Simulation summary

1. Si-N cleavage reaction in the SiN_x wet etch by aqueous H3PO4 (model cluster Si(NH2)3-NH2), no added explicit water, 1 mol L⁻¹ etchant, associative reaction path: DLPNO-CCSD(T)/CBS//B3LYP-D4 plus ωB97M-V/SMD solvation (remark: this method missed its lab check; the change with temperature is unreliable; ωB97M-V's Si-N barriers are far below those from measured etch rates) per-bond log10 TST rate (rate in s⁻¹) for 1 M etchant at T = 80 °C 7.8, per-bond log10 TST rate (rate in s⁻¹) for 1 M etchant at T = 160 °C 9.2
2. prereaction complex for gas-phase formation of Ru(CH2CHCH2)2(SiH3)2 from Ru(CH2CHCH2)2 and Si2H6 by oxidative addition (OA), multiplicity: singlet: ωB97X-D3(BJ) molar entropy at 298 K and 1 bar referenced to the isolated reactants -172.4 J/(mol K), Ru···H separation in the additional bonding contact between the reactants 1.63 Å, Ru–H Mayer BO (additional inter-reactant bond) 0.57, Hirshfeld group charge Q of the atoms originating from the first reactant 0.22 e
3. H-terminated Si(100)-(2×1) (one H per dimer atom) after addition of 5.1 HCl per nm², recoil ejection of H from the surface, outward normal impulse on the hydrogen atom, bound to 1 surface silicon atom and recessed 1.55 Å from the highest atom, recoil energy 4.123 eV, one trajectory in a 1.18 nm² cell at 0 K: r²SCAN molecular dynamics backward pull on the H atom 1.98 fs into the trajectory 2.46 eV/Å, backward pull on the H atom 4.31 fs into the trajectory 2.77 eV/Å, backward pull on the H atom 7.44 fs into the trajectory 1.59 eV/Å, backward pull on the H atom 12.57 fs into the trajectory 0.75 eV/Å, backward pull on the H atom 25.32 fs into the trajectory 0.17 eV/Å, backward pull on the H atom 62.42 fs into the trajectory -0.04 eV/Å
4. a-SiO2 with 4.1 F/nm², ligand transfer F* + AlH(CH3)2 → H* + AlF(CH3)2, which hands H to a top Si atom (originally bonded to 3 O and 1 F), 1.45 nm² surface cell: RPBE//r²SCAN+rVV10 (remark: r2SCAN+rVV10 missed its lab check on barriers; a higher saddle may lie on the way; one patch of a glass that a learned potential made; the surface is metastable, as it has a lower form) activation energy from the adsorbed state 0.12 eV, energy of the transition state relative to the isolated reactants 0.18 eV, reverse reaction barrier with the products still adsorbed 0.60 eV, overall activation barrier including product desorption (maximum energy increase from any state to a subsequent one) 0.18 eV
5. cubic ordered AlSb0.125As0.875 [F-43m, no. 216], point defect Cr_Al, ordered alloy, 16e Wyckoff site, As3Sb1 coordination, average bond length 2.49 Å, chemical potentials of the pure elements: HSE06 hybrid DFT (remark: a hybrid suits this metal reservoir poorly; not checked against measurements) ΔH_f (E_F = E_VBM + E_g/2) 1.68 eV, favored charge state for the Fermi level at the gap center 0.00 e, defect formation energy at the valence band maximum (q = +1) 1.51 eV, defect formation energy at the valence band maximum (q = 0) 1.68 eV, defect formation energy at the valence band maximum (q = -1) 2.61 eV
6. alpha-Al2O3, Mg_Al–Y_Al complex, ground-state structure at each charge state q: HSE06 hybrid DFT (remark: the supercell may bias an open shell's anisotropy; not checked against measurements) E_f(strained) − E_f(unstrained) for q = +1 at E_F = E_VBM, hydrostatic ΔV/V_0 = -1.5% 461 meV, E_f(strained) − E_f(unstrained) for q = +1 at E_F = E_VBM, hydrostatic ΔV/V_0 = +1.5% -458 meV, E_form(ε_biax = -2%) − E_form(ε_biax = 0), (001) plane, q = +1, E_F = E_V 1215 meV, E_form(ε_biax = +2%) − E_form(ε_biax = 0), (001) plane, q = +1, E_F = E_V -1016 meV, strain-induced shift in formation energy for the lowest-energy defect orientation, uniaxial stress along [100], -1% strain, q = +1, E_F = E_VBM 180 meV, strain-induced shift in formation energy for the lowest-energy defect orientation, uniaxial stress along [100], +1% strain, q = +1, E_F = E_VBM -222 meV
7. non-crystalline In-Zn oxide of metal composition In:Zn = 1:3, O atom (bonded to 1 In and 2 Zn; 2.97 Å from the defect) at interstitial H (charge -1; as H on metal; nearest metals Zn at 1.6 Å, Zn at 1.7 Å, Zn at 2.8 Å, Zn at 3.1 Å and Zn at 3.2 Å): HSE06 on r²SCAN geometries (remark: such values missed their lab check; a learned potential made the glass; usually not the lowest form at this charge; includes a lasting rearrangement of the glass) ¹⁷O quadrupole coupling C_Q (eQV_zz/h) 4.19 MHz
8. a-InGaZnO (In:Ga:Zn = 4:1:1), O atom (bonded to 4 In; 3.88 Å from the defect) at interstitial H (charge -1; as H on metal; nearest metals In at 1.9 Å, In at 2.0 Å, In at 2.7 Å, In at 2.9 Å and In at 3.5 Å): r2SCAN meta-GGA (remark: such values missed their lab check; a learned potential made the glass; usually not the lowest form at this charge; the sign means little, as η is near 1) ¹⁷O quadrupole coupling C_Q (eQV_zz/h) 1.44 MHz, asymmetry parameter of the nuclear quadrupole interaction 0.96
9. As dangling bond (backed by two Ga and one In) with added OH near the interface of Al2O3 on In0.5Ga0.5As(110), interface 1 (upper (110) face of In0.5Ga0.5As under Al2O3), 0.6 Å into In0.5Ga0.5As: HSE06 hybrid DFT (remark: one site in one model; the passivant also bonds to other atoms) spin-only total magnetic moment of the supercell, charge state 0 0.00 μB
10. Nb4N3 [I4/mmm], dissolved Zn, rich limits set by the pure elements or spontaneous vacancies, ignoring other compounds: optB86b-vdW on r²SCAN geometries (remark: not checked against measurements; this route is in doubt) Q_int (equilibrium, Nb-rich, from the most stable site) 4.86 eV, Q_int (equilibrium, N-rich, from the most stable site) 6.87 eV
11. polar orthorhombic (Pca21) ZrO2 with Sn on 6.25% of the cation sites, (111) film at 0% biaxial strain, one quasi-random Zr30Sn2O64 cell, single domain, axis 1 the long one and 3 along the polarization as counted from fluorite: r²SCAN+rVV10 (remark: not checked against measurements) out-of-plane d33,f of a substrate-clamped film -2.83 pm/V
12. LiNbO3-type LiTaO3, point defect Ba_Li: HSE06 hybrid DFT Ba–O nearest-neighbour bond length for charge +1 2.37 Å, Ba dopant offset from the lattice site at q = +1 0.51 Å